TiTa (space group Pmmn); PBEsol; density of states within about 0.2 eV of the Fermi level 1.413 states/eV per atom; shear modulus (Hill average) 42.47 GPa; Young's modulus (Hill average) 116.8 GPa; Poisson's ratio (Hill average) 0.375; longitudinal speed of sound in a polycrystal 4.369 km/s; transverse speed of sound in a polycrystal 1.955 km/s
RuCo (space group Pmma), using the RuIr cell parameters; BLYP; density of states within about 0.2 eV of the Fermi level 1.435 states/eV per atom; mean Fermi velocity 2.669 10⁵ m/s; spin polarisation near the Fermi level -4.54 %; largest spin moment on one atom 1.406 μB